- clean (110) surface of tungsten, reaction [C4H9S]* + SiH3(NiPr2) → NiPr2* + [C4H9S]SiH3 (SiH3(NiPr2) = (diisopropylamino)silane) at a full inhibitor layer of butanethiol (bound by BuSH → C4H9S* + ½ H2; 6.1 per nm²), 1.48 nm² surface unit cell, gas-phase pressure of 10 Pa: transition-state theory on rev-vdW-DF2//r²SCAN+rVV10 (remark: not checked against measurements; from a constrained structure, not a true saddle; the final products' energy is unknown; with estimated vibrations) log10 of the site-normalized net reaction rate in s⁻¹ at 150 °C, with competing channels neglected -92.4, log10 of the site-normalized net reaction rate in s⁻¹ at 250 °C, with competing channels neglected -75.0, log10 of the site-normalized net reaction rate in s⁻¹ at 350 °C, with competing channels neglected -63.2
- hydroxylated monoclinic ZrO2(-111), with 4.5 bridging OH per nm², reaction C2H5O* + H2O → EtOH + OH* at a full inhibitor layer of ethanol (bound by EtOH + OH* → C2H5O* + H2O; 4.5 per nm²), 1.33 nm² cell, gas at 10 Pa: transition-state theory on rev-vdW-DF2//r²SCAN+rVV10 (remark: r2SCAN+rVV10 missed its lab check on layers' densities and losses; a lower path may exist) Arrhenius activation energy for reaction from the adsorbed state (250 °C) 0.77 eV, log10 k_fwd (k_fwd in s⁻¹, adsorbed reactant) at 250 °C 5.5, log10 of the reactive uptake coefficient at 250 °C -1.9
- methyl-functionalized amorphous SiO2 representing SiOCH (Si-CH3 density 2.8 nm⁻², OH density 1.4 nm⁻²) after the surface reaction O-H* + WCl5 → O-WCl4* + HCl, reaction WCl4* + H2 → WHCl3* + HCl, 1.45 nm² surface unit cell, gas-phase pressure of 10 Pa: transition-state theory on rev-vdW-DF2//r²SCAN+rVV10 (remark: not checked against measurements; one patch of a glass that a learned potential made; the reference surface relaxed to a lower form; the slab may have a lower form) log10 of the site-normalized net reaction rate in s⁻¹ at 150 °C, with competing channels neglected -9.5, log10 of the site-normalized net reaction rate in s⁻¹ at 250 °C, with competing channels neglected -7.2, log10 of the site-normalized net reaction rate in s⁻¹ at 350 °C, with competing channels neglected -5.7, log10 of the site-normalized net reaction rate in s⁻¹ at 450 °C, with competing channels neglected -4.5
- clean (100)-oriented TiN surface, reaction [C3H4F3S]* + Ru(EtCp)2 → EtCp* + [C3H4F3S]Ru(EtCp) (Ru(EtCp)2 = bis(ethylcyclopentadienyl)ruthenium) at a full inhibitor layer of CF3C2H4SH (bound by CF3C2H4SH → C3H4SF3* + ½ H2; 5.6 per nm²), 1.78 nm² surface unit cell, gas-phase pressure of 10 Pa: transition-state theory on rev-vdW-DF2//r²SCAN+rVV10 (remark: not checked against measurements; from a constrained structure, not a true saddle; with estimated vibrations) log10 k_fwd (k_fwd in s⁻¹, adsorbed reactant) at 250 °C -109.3
- bare Ru(0001), tetrakis(dimethylamido)hafnium adsorbed on a full inhibitor layer of octylphosphonic acid (bound by OctPO3H2 → PC8H18O3* + ½ H2; 5.7 per nm²), less one molecule per cell,, 1.57 nm² cell: rev-vdW-DF2//r²SCAN+rVV10 (remark: not checked against measurements; the reference layer relaxed to a lower form) molecular adsorption energy (negative if bound) -0.63 eV
- clean (111) surface of copper, reaction [C7H5O2]* + HfCl4 → Cl* + [C7H5O2]HfCl3* at a full inhibitor layer of benzoic acid (bound by PhCOOH → C7H5O2* + ½ H2; 5.4 per nm²), less one molecule per cell,, 1.48 nm² supercell: rev-vdW-DF2//r²SCAN+rVV10 (remark: not checked against measurements; the top may be a constrained point on the way into the layer) TS energy relative to separated reactants 0.93 eV
- amorphous HfO2 with 6.7 OH per 100 Å² of surface, HfCl4 adsorbed on a full inhibitor layer of butyltrihydroxysilane (bound by Si(nBu)(OH)3 + OH* → SiC4H11O3* + H2O; 4.2 per nm²), 1.19 nm² supercell: transition-state theory on ωB97M-V//r²SCAN+rVV10 (remark: not checked against measurements; one patch of a glass that a learned potential made; the reference layer relaxed to a lower form; with estimated vibrations) molecular desorption activation energy from the local Arrhenius slope at 250 °C 0.55 eV, log10[k_des,mol (s⁻¹)] at 150 °C 9.8, log10[k_des,mol (s⁻¹)] at 250 °C 11.1, log10[k_des,mol (s⁻¹)] at 350 °C 12.0
- Mo native oxide, modeled as a-MoO3 with 4.1 OH/nm², reaction RuCp2 → C10H9Ru* + H* (by C-H scission, and then H2O leaves to the gas, taking the surface's OH with it; RuCp2 = bis(cyclopentadienyl)ruthenium), 1.46 nm² surface unit cell, gas-phase pressure of 10 Pa: transition-state theory on optB88-vdW//r²SCAN+rVV10 (remark: not checked against measurements; a structure isn't fully relaxed; one patch of a glass that a learned potential made; the path was followed in a higher electronic state; with estimated vibrations) −kB d ln k_des/d(1/T) of the gaseous product at 250 °C 1.60 eV, log10 of the rate coefficient for desorption of the gaseous product in s⁻¹ at 250 °C 1.8